CH3-terminated Si(111) (one CH3 per top-layer Si), etch step (*Si)3Si(CH3) + HF(g) → (*Si)2SiF(CH3) + *SiH (HF breaking the Si-Si back bond), 1.15 nm² cell
functional: r²SCAN+rVV10
change in zero-point energy from the adsorbed reactant to the transition state: -0.08 eV
ZPE(TS) − ZPE(separated reactants): -0.04 eV
ZPE correction to the reactant adsorption energy: 0.04 eV
ZPE(product) − ZPE(separated reactants): 0.05 eV